breakdown of CH2C(O)CHCC(CC)CC already adsorbed on ruthenium (10-11) into CH2C(O)CHCC(C)CC* and adsorbed C was studied in rev-vdW-DF2 (remark: not checked against measurements), where its reaction energy (each species adsorbed separately) equals -0.70 eV.

Within rev-vdW-DF2//r²SCAN+rVV10, the reaction MoCl5 → MoCl4* + Cl* at a full inhibitor layer of trimethoxy(phenyl)silane (bound by SiPh(OMe)3 → SiC9H13O3* + ½ H2; 1.3 per nm²), less one molecule per cell, on bare Mo(110) (1.54 nm² cell) (remark: not checked against measurements; other bonds change too) is found to have a reaction energy (from the separated reactants to the adsorbed products) of -8.39 eV.